First-principles data

Within r2SCAN, TaNbAsP (Pc) (+1.5% biaxial strain in the (010) plane) is found to have a volume of 17.1 Å³ per atom.
Within PBEsol, BePSb3Si2Zn (P1) is found to have a calculated band gap of 0.56 eV.
Co3NiSc6Zn2 (I4mm) was studied in LDA (remark: doubtful: it includes the strain energy of another functional's geometry), where its energy of formation equals -0.43 eV per atom.
Within PBEsol, HfNb3CN3 (P3m1) is found to have an energy of formation of -1.26 eV per atom.